Simulation summary

crystal; case; method; remark; result
SiH2(NMe2)2 adsorbed on amorphous SiO2 with 4.1 OH per nm²; coverage 0.69 per nm², intact; ωB97M-V//r2SCAN+rVV10; "the same calculation in r2SCAN+rVV10 missed its lab check; one small patch, and a learned potential made the glass; the surface is metastable, as it has a lower form"; adsorbate binding energy Eb (more negative = stronger binding) -0.98 eV
N,N'-dimethyl-2,4-pentanediimine (enamine) adsorbed on hydroxylated α-Al2O3(0001), with 15.3 bridging OH per nm²; non-dissociative adsorption, θ = 0.73 nm⁻²; rev-vdW-DF2//r2SCAN+rVV10; not checked against measurements; adsorbate binding energy Eb (more negative = stronger binding) -0.95 eV
SiCl₄ on chlorinated monoclinic HfO₂(1̄11) with 2.3 singly coordinated (terminal) and 6.9 bridging Cl per nm²; non-dissociative adsorption, θ = 0.76 nm⁻²; r2SCAN+rVV10; not checked against measurements; adsorbate binding energy Eb (more negative = stronger binding) -0.36 eV
MgCp2 adsorbed on fluorinated wurtzite ZnO(10-10), with 11.9 F per nm²; non-dissociative adsorption, θ = 0.75 nm⁻²; rev-vdW-DF2//r2SCAN+rVV10; "not checked against measurements; partly dissociated, with a bond stretched by over 18%; the gap nearly closes, so it's sensitive to the cell and method; the surface is metastable, as it has a lower form; a bond of the surface opens"; adsorbate binding energy Eb (more negative = stronger binding) -1.52 eV
Ru(tmm)(CO)3 adsorbed on Ru(0001) precovered with 7.5 NH per nm²; 1.59 nm² cell, tmm: trimethylenemethane; RPBE//rev-vdW-DF2; the same calculation in rev-vdW-DF2 missed its lab check on clean surfaces; adsorption energy ΔE_ads (exothermic negative) 0.32 eV
PH₃ on a Si(100)-(2×1) slab whose dimer atoms each carry one H; non-dissociative adsorption, θ = 0.85 nm⁻²; RPA+rSE@PBEsol//r2SCAN+rVV10; not checked against measurements; adsorbate binding energy Eb (more negative = stronger binding) -0.23 eV
imidazole adsorbed on W(110), with half a layer of O in threefold hollows (2×1); non-dissociative adsorption, θ = 0.88 nm⁻²; r2SCAN+rVV10; "not checked against measurements; at best metastable, as a reacted form is lower in r2SCAN+rVV10"; adsorbate binding energy Eb (more negative = stronger binding) -1.44 eV
EtOH/Rh(111) (clean surface); non-dissociative adsorption, θ = 1.01 nm⁻²; r2SCAN+rVV10; this method missed its lab check; adsorbate binding energy Eb (more negative = stronger binding) -0.94 eV
SiBr2 adsorbed on Mo(111); -; r2SCAN+rVV10//rev-vdW-DF2; the same calculation in rev-vdW-DF2 missed its lab check; "adsorption energy ΔE_ads (exothermic negative) -4.16 eV; ΔEf (vs. HBr(g), SiH₄(g), H₂(g)) -4.10 eV"
TaCl₅/β-Si₃N₄(0001) with 6.0 OH and 6.0 NH per nm²; non-dissociative adsorption, θ = 0.67 nm⁻²; HSE06-D3//r2SCAN+rVV10; "not checked against measurements; the surface is metastable, as it has a lower form; a bond of the surface opens"; adsorbate binding energy Eb (more negative = stronger binding) -1.60 eV
CH₃I/Ir(111); -; r2SCAN+rVV10//rev-vdW-DF2; the same calculation in rev-vdW-DF2 missed its lab check; "adsorption energy ΔE_ads (exothermic negative) -1.26 eV; ΔEf (vs. CH₄(g), HI(g), H₂(g)) -0.53 eV"